Calculated properties

interstitial H near the interface of nitrided SiO2 on the polar faces of 4H-SiC, 4.7 Å into the 4H-SiC from interface 2, the C face, (000-1), of 4H-SiC against nitrided SiO2, bonded to 1 C at charge +1, bonded to 4 Si at charge -1 / r2SCAN (remark: one site in one model; its depth differs with its charge; the same calculation in HSE06 missed its lab check) / transition level above valence band of 4H-SiC (+1/-1) 1.40 eV